Computed values

PBEsol on HSE06 geometries gives B on Si's site next to C on Si's site in β-Si3N4 (space group P63/m) (charge +1, spin 1, about Cs symmetry) a net spin on all the B atoms of -0.01 electrons, a net spin on all the C atoms of 0.01 electrons, a net spin on all the N atoms of 1.96 electrons and a net spin on all the Si atoms of 0.05 electrons.
CCSD(T)//ωB97X-D3(BJ) predicts that the gas-phase dissociative ionization e⁻ + SiCl3(OMe) → SiCl3⁺ + OCH3 + 2 e⁻ (remark: not checked against measurements) has a thermochemical threshold energy at 0 K of 12.96 eV.
ωB97M-V/C-PCM//B3LYP-D4 with no outer waters gives the ligand substitution [Zn(H2O)6]²⁺ + CHN4⁻ ⇄ [Zn(CHN4)(H2O)5]⁺ + H2O in aqueous medium (ligand, in any protonation state: tetrazolate) (remark: the same calculation in ωB97M-V/SMD missed its lab check) a log10 of the binding constant at 25 °C of 6.8.
DD-r2SCAN predicts that P(O) in monoclinic HfO2 (space group P21/c) (O sublattice position coordinated by 3 Hf atoms, mean separation 2.08 Å, total spin magnetization 0 μB (charge state +5), 1 μB (charge state +4), metastable state of the +4 defect) (remark: it has rearranged away from the named sites; one charge is never the lowest (negative U); the host also self-traps holes; such barriers missed their lab check, and real ones can be far lower) has a classical capture barrier from the configuration-coordinate curves (hole capture at charge +4) of 0.16 eV and a Marcus capture barrier (hole capture at charge +4) of 0.26 eV.
HSE06 on r2SCAN geometries predicts that an O atom (bonded to 4 In; 3.37 Å from the defect) at an O vacancy holding one H (charge +1; as H on metal; the missing O was bonded to 3 In; nearest metals In at 2.2 Å, In at 2.2 Å, In at 2.3 Å, In at 3.8 Å and In at 3.8 Å) in amorphous In2O3 (a-In2O3) (remark: such values missed their lab check; a learned potential made the glass) has a quadrupole coupling C_Q of ¹⁷O of 2.21 MHz.
transition-state theory on optB88-vdW//r2SCAN+rVV10 gives the reaction MoCl5 → MoCl4* + Cl* at a full inhibitor layer of bis(dimethylamino)dimethylsilane (bound by SiMe2(NMe2)2 → SiC4H12N* + C2H6N*; 1.3 per nm²), less one molecule per cell, on bare W(110) slab (1.48 nm² supercell, gas pressure 10 Pa) (remark: not checked against measurements; the product can fall back, so it assumes a further step that takes 1 s; with estimated vibrations) a log10 of the net rate per site in s⁻¹, ignoring competing reactions (250 °C) of -0.6, a log10 of the net rate per site in s⁻¹, ignoring competing reactions (400 °C) of -0.3 and a log10 of the net rate per site in s⁻¹, ignoring competing reactions (550 °C) of 0.0.
HSE06 on r2SCAN geometries gives an O atom (bonded to 1 In, 1 Ga and 2 Zn at 1.89 to 2.25 Å) in amorphous InGaZnO4 generated with a cooling rate of 3 K/ps (pristine, quenched model 2) (remark: such values missed their lab check; a learned potential made the glass) a quadrupole coupling C_Q of ¹⁷O of -1.94 MHz.
DFT-r2SCAN predicts that N on C's site with added H near the interface of SiO2 on 4H-SiC(11-20) (2.4 Å deep in the 4H-SiC, measured from interface 1) (remark: one site in one model; the passivant doesn't stay bonded at the defect; not checked against measurements) has a binding energy (positive if bound) relative to interstitial H 6.8 Å into the 4H-SiC (Fermi level at the VBM of 4H-SiC) of 0.69 eV, a binding energy (positive if bound) relative to interstitial H 6.8 Å into the 4H-SiC (Fermi level at mid-gap of 4H-SiC) of 3.04 eV and a binding energy (positive if bound) relative to interstitial H 6.8 Å into the 4H-SiC (Fermi level at the CBM of 4H-SiC) of 0.94 eV.
harmonic transition-state theory on r2SCAN+rVV10//rev-vdW-DF2 gives the reaction TiCl4* + Si* → TiCl3* + SiCl* on Si-terminated C54-TiSi2(111) (remark: the same calculation in rev-vdW-DF2 missed its lab check on barriers) a log10 of the backward rate constant in s⁻¹ (300 °C, per site at unit coverages) of 6.6.
r2SCAN+rVV10 gives the reaction AlCl3(g) → AlCl2* + Cl* (dissociative adsorption; AlCl2 goes to the N atom and Cl to the Al atom) at two bonded surface atoms (bare Al and bare N) on bare AlN(10-10) surface (A = 1.23 nm² per surface cell) a Bader charge of the reacting N atom at the transition state of -2.49 e and a Bader charge of the reacting Cl atom at the transition state of -0.84 e.
HSE06 on r2SCAN geometries gives an O atom (bonded to 2 In and 1 Ga; to 2 In and 2 Ga without the defect; 2.33 Å from the defect) at an O vacancy holding one H (charge +1; as H on metal; the missing O was bonded to 1 In and 2 Ga; nearest metals Ga at 1.9 Å, Ga at 2.0 Å, In at 2.3 Å, In at 3.3 Å and Ga at 3.5 Å) in a-In-Ga-O (cation ratio In:Ga = 1:2) (remark: such values missed their lab check; a learned potential made the glass) a quadrupole coupling C_Q of ¹⁷O of 5.85 MHz.
HSE06-D3//r2SCAN+rVV10 gives BMe3 adsorbed on hydroxylated anatase TiO2(001), with 4.7 terminal OH per nm² (non-dissociative adsorption, θ = 0.78 nm⁻²) (remark: not checked against measurements; the real surface's reconstruction is left out) an adsorption energy (negative if bound) of -0.58 eV.
r2SCAN ΔSCF on HSE06 geometries predicts that a Zn atom (bonded to 5 O at 1.89 to 2.29 Å; 0.4 Å into the amorphous InGaZn4O7 from the interface) in a stack of non-crystalline Al2O3 layer over a non-crystalline InGaZn4O7 underlayer (remark: atoms' shifts narrowly missed their lab check; one small model of the interface) has a core-level Zn 2p binding-energy shift (relative to the mean line inside the amorphous InGaZn4O7) of 0.41 eV.
DFT-r2SCAN predicts that an O atom (bonded to 3 Ga at 1.86 to 1.97 Å) in amorphous Ga2O3 (a-Ga2O3) (pristine, quenched model 2) (remark: such values missed their lab check; a learned potential made the glass) has a quadrupole coupling C_Q of ¹⁷O of 6.09 MHz and a field-gradient asymmetry η of 0.23.
a mean-field microkinetic model on optB88-vdW//rev-vdW-DF2 (worse than guessing on published processes) predicts that RhSi thermal ALD with sequential RhH(PF3)4 and SiH2Cl2 pulses on Si-terminated RhSi(011) (MnP-type cell with b < a < c) (doses: 10 Pa for 2 s then 100 Pa for 10 s, with 5 s purges) (remark: this model missed its lab check; growth from the precursor alone may be false; no growth of RhSi; that may be false, as this functional puts deposition too far uphill) has a net Rh growth per cycle (100 °C) of 0.00 atoms/nm², a net Si growth per cycle (100 °C) of 0.00 atoms/nm², a net Rh growth per cycle (200 °C) of 0.049 atoms/nm² and a net Si growth per cycle (200 °C) of 0.050 atoms/nm².
DFT-HSE06 gives V(Hf) in hafnon (HfSiO4) (charge -1, spin 1/2, about C1 symmetry, nucleus: O with 1 Si at 1.63 Å and 2 Hf at 2.11 to 2.33 Å, 2.74 Å from the atom with the most spin) (remark: this charge is never the stable one) a principal ¹⁷O hyperfine value (smallest in size) of -0.71 MHz, a principal ¹⁷O hyperfine value (middle in size) of -0.84 MHz, a principal ¹⁷O hyperfine value (largest in size) of -18.3 MHz and a core-polarization part of the isotropic ¹⁷O hyperfine coupling of 4.59 MHz.
harmonic transition-state theory on rev-vdW-DF2 gives Rh(CH2CHCH2)(CO)2* dissociation to Rh(CH2CHCH)(CO)2* + H* at the (211) surface of rhodium (remark: this method missed its lab check on barriers) a log10 of the forward rate constant in s⁻¹ (200 °C) of 9.6, a log10 of the forward rate constant in s⁻¹ (300 °C) of 10.2, a log10 of the forward rate constant in s⁻¹ (400 °C) of 10.6, a log10 of the backward rate constant in s⁻¹ (300 °C, per site at unit coverages) of 8.5 and a log10 of the reaction probability per collision from the gas (300 °C) of 0.0.
DFT-r2SCAN gives a Zn atom (bonded to 5 O; to 4 O without the defect; 1.87 Å from the defect) at an O vacancy (charge +2; the missing O was bonded to 2 Ga and 1 Zn; nearest metals Zn at 1.9 Å, Ga at 2.2 Å, Zn at 2.5 Å, Zn at 2.6 Å and Ga at 2.9 Å) in non-crystalline In–Ga–Zn oxide with [In]:[Ga]:[Zn] = 1:1:2 (remark: not checked against measurements; a learned potential made the glass; includes a lasting rearrangement of the glass; without the cell's charged background, about 0.2 eV higher per unit of positive charge; with the core hole its sign may differ) an initial-state Zn 1s binding-energy shift (relative to its element's mean in the defect-free film) of -0.40 eV and an initial-state Zn 1s binding-energy shift (relative to the same atom without the defect) of -0.32 eV.
harmonic transition-state theory on rev-vdW-DF2 predicts that bromine transfer from adsorbed Ta(NH)Br2 to the N-terminated ε-TaN(10-11) surface to form adsorbed Ta(NH)Br (remark: this method missed its lab check on barriers; the saddle is mainly another motion than the bond's breaking) has a log10 of the forward rate constant in s⁻¹ (200 °C) of 7.4, a log10 of the forward rate constant in s⁻¹ (300 °C) of 8.2, a log10 of the forward rate constant in s⁻¹ (400 °C) of 8.8 and a log10 of the backward rate constant in s⁻¹ (300 °C, per site at unit coverages) of 7.0.
ωB97M-V/SMD//B3LYP-D4 gives the aqueous cleavage of the Si-N bond of Si(NH2)2F-NHSiH3 (a cluster model of silicon nitride) by acetic acid (3 further explicit waters, etchant at 1 mol/L, associative path) (remark: this method missed its lab check) an electronic energy of the sixth intermediate relative to the separated reactants (adduct) of -98.6 kJ/mol, an electronic energy of the seventh transition state relative to the separated reactants (Si-N breaks) of -73.9 kJ/mol and an electronic energy of the product complex relative to the separated reactants of -117.5 kJ/mol.
a collision-limit estimate on PBE0-D3(BJ) with Lindemann falloff gives the gas-phase reaction CH3CH(CH3)CH2CH(CH3)CH3 → CH3CH(CH2)CH3 + CH3CHCH3 (remark: not checked against measurements) a log10 of an upper bound on the rate constant in s⁻¹ (300 °C, in 100 Pa of N2) of -10.0.
HISS predicts that V_O defect in amorphous Ga-Zn oxide, Ga/Zn = 1/1 (remark: a learned potential made the glass; not checked against measurements) has a standard deviation over samples of the long-range migration barrier from the deepest site (charge +2) of 0.29 eV.
DFT-HSE06 predicts that Be(i) in hexagonal GaN (global-minimum configuration found for each charge state) (remark: not checked against measurements) has a change in formation energy at a hydrostatic volume change of -1.5% (charge +2, Fermi level at the valence band top) of 130 meV, a change in formation energy at a hydrostatic volume change of +1.5% (charge +2, Fermi level at the valence band top) of -128 meV, a change in formation energy at -2% biaxial strain in the (001) plane (charge +2, Fermi level at the valence band top) of 272 meV, a change in formation energy at +2% biaxial strain in the (001) plane (charge +2, Fermi level at the valence band top) of 6 meV, a change in formation energy at -1% strain under uniaxial stress along [100] (charge +2, Fermi level at the valence band top) of 120 meV and a change in formation energy at +1% strain under uniaxial stress along [100] (charge +2, Fermi level at the valence band top) of 28 meV.
rev-vdW-DF2 with HSE06 band edges gives Mo(i) in zinc-blende AlP (using elemental reference phases for the atomic chemical potentials) (remark: a lower state may be missing; not checked against measurements) a formation energy with Fermi level in mid gap of 2.86 eV and a most stable charge with Fermi level in mid gap of 0.00 e.